hydroxylated (-111) facet of m-HfO2 bearing 2.3 terminal and 2.3 bridging OH groups plus 2.3 adsorbed H2O per nm², F atom (in C4F5; bonded to C; F-C 1.31 Å; one of 2 alike) of reacted hexafluorobutadiene (split into F (on Hf) and C4F5 (on O)), adsorbate coverage of 0.76 per nm²
functional: r2SCAN+rVV10
remark: other products may be lower
height above the topmost non-hydrogen atom of the adsorbate-free surface: 5.0 angstrom